1. CdAg2SiSeS3 (Pmn21): HSE06+D3 magnetization M 0.00 μB per atom
2. ordered Cd0.2Zn0.8Se (I-4m2): r2SCAN magnetization M 0.00 μB per atom
3. HgBi2O4 (C2/m): r2SCAN magnetization M 0.00 μB per atom
4. Rh4Sm3As4 (Immm): r2SCAN (remark: 4f moments left out) magnetization M 0.00 μB per atom
5. Bi2CaSe4 (R-3m): r2SCAN magnetization M 0.00 μB per atom
6. LaZrRh (P4/nmm): r2SCAN+D4 magnetization M 0.00 μB per atom
7. SnZn2S4 (I-42m): HSE06 magnetization M 0.00 μB per atom
8. Al10Rh2Sr (Cmcm): r2SCAN magnetization M 0.00 μB per atom
9. Rb3DyNb2O8 (P-3m1): r2SCAN (remark: 4f moments left out) magnetization M 0.00 μB per atom
10. TaTiSr3O7 (I4mm): r2SCAN (remark: the magnetic order is undecided) magnetization M 0.06 μB per atom
11. GaSbO4 (gallium antimonate) (Cmmm): HSE06 magnetization M 0.00 μB per atom
12. CdAg2SiTe3S (Cm): HSEsol magnetization M 0.00 μB per atom